Calculated properties

Task: estimate the r²SCAN result for oxygen-site chlorine (4-fold site) in hexagonal ScRbSe2O6 in P63mc (1 in 24).
Answer: total magnetization of the cell 1 μ_B and largest local spin magnetic moment μ_spin 0.179 μ_B

Q: What does r²SCAN give for gallium-site zinc (site 2 of 2) in orthorhombic ordered Ga0.375Al0.625P in Amm2 (1 in 6)?
A: The a is 3.849 Å, the lattice constant b is 7.720 Å, the c is 22.00 Å, the ⟨dNN⟩ (dopant site, 4-fold coordination) is 2.367 Å and the change in average atomic volume is -0.125 %.

Task: estimate the GGA-PBEsol result for monoclinic ordered TlCl0.6Br0.4 (010) in C2/m (8.8 Å film).
Answer: surface formation energy 0.14 J/m^2

Task: estimate the r²SCAN result for tetragonal Cu2PdTi2 (110) in P4/nmm (4.5 Å film).
Answer: surface formation energy 1.78 J/m^2